Crystal; Space group; Functional; Remark; Highest zone-center phonon frequency [cm-1]
Fr2PtH4; I4/mmm; GGA-PBEsol; without LO-TO splitting; 2051
Pd6MnZn; No. 123; MACE-MPA-0 (machine-learned potential); without LO-TO splitting; 200
NbGe2O6; No. 162; MACE-MPA-0 (machine-learned potential); without LO-TO splitting; 576
AlAgClBr3; No. 1; PET-MAD-S 1.6 (machine-learned potential); without LO-TO splitting; 462